{"compound": "ScHfNi", "space_group": "Pnma", "system": "(001) surface plane, 15.3 Å film", "method": "optB86b-vdW", "DOS within ~0.2 eV of EF [states/eV per atom]": 0.957}
{"compound": "NbW4S8Se2", "space_group": "Cm", "system": "ultrathin sheet, 1 layer", "method": "r2SCAN+rVV10", "formation energy per atom [eV per atom]": -0.90}
{"compound": "CaSn2Br6", "space_group": "C2/m", "system": "ultrathin sheet, 2 layers", "method": "rVV10", "CBM effective mass [m_e]": 0.42}
{"compound": "demicheleite-(Cl) (BiSCl)", "space_group": "Pnma", "system": "neutral Bi vacancy, 24-atom cell, from the pure elements", "method": "MACE-MPA-0+D3(BJ) (machine-learned potential)", "remark": "doubtful: it relaxed to a cell whose proportions differ from the given one's by over 8%", "formation enthalpy [eV]": 2.98}
{"compound": "Sc4BiSe3", "space_group": "Pmmm", "system": "neutral Bi-on-Sc antisite (site 3 of 3), 32-atom cell", "method": "r²SCAN", "mean radial displacement of the defect's first coordination shell (positive outward) [angstrom]": 0.147, "maximum host-atom displacement [angstrom]": 0.515}
{"compound": "cubic RbNiF3", "system": "neutral Va_Ni, 30-atom cell", "method": "r²SCAN", "remark": "doubtful: the moment doesn't fit the electron count, so bands are partly filled on this k-mesh", "total magnetic moment per cell [Bohr magnetons]": 1.576, "largest local magnetic moment (spin contribution) [Bohr magnetons]": 1.880}
{"compound": "BaAu2GeTe4", "space_group": "I222", "system": "(010) surface plane, 11.9 Å film", "method": "PBEsol", "electron affinity [eV]": 4.62}
{"compound": "YCuSi", "space_group": "Pmmm", "method": "HSE06", "DOS within ~0.4 eV of EF [states/eV per atom]": 0.349}
{"compound": "Rh2ZnIn2", "space_group": "P4/mbm", "system": "(100) surface, 13.0 Å film", "method": "PBEsol", "calculated energy gap [eV]": 0.00}
{"compound": "Hf3S5Te", "space_group": "P31m", "system": "ultrathin sheet, 4 layers", "method": "r2SCAN+D3(BJ)", "remark": "doubtful", "electron affinity [eV]": 4.96}
{"compound": "Sc3Sb2Te", "system": "film, in (010) orientation,, about 12 Å thick ({110} on the underlying cubic axes)", "method": "HSE03", "calculated energy gap [eV]": 0.00}
{"compound": "AlSb", "space_group": "F-43m", "system": "Hf_Al, 1 in 27", "method": "r²SCAN", "remark": "doubtful", "ΔE_sub [eV]": 1.65}
{"compound": "ZrTi4Pt3Si8", "space_group": "Pm", "method": "SG4", "DOS within ~0.4 eV of EF [states/eV per atom]": 0.541}
{"compound": "TiWO5", "space_group": "Cm", "system": "(010) surface plane, 9.4 Å film", "method": "HISS", "valence band maximum below the vacuum level [eV]": 8.22}
{"compound": "KBiS2", "space_group": "P-3m1", "system": "(10-10) surface plane, 3.5 Å film", "method": "TPSS", "remark": "doubtful", "vacuum work function [eV]": 4.92}
{"compound": "Pb4Cd3SeTe6", "space_group": "P-1", "system": "neutral H_i, 28-atom cell", "method": "r²SCAN", "calculated largest eigenvalue gap in the neighborhood of the Fermi level [eV]": 0.351, "calculated energy gap between occupied and unoccupied states [eV]": 0.000}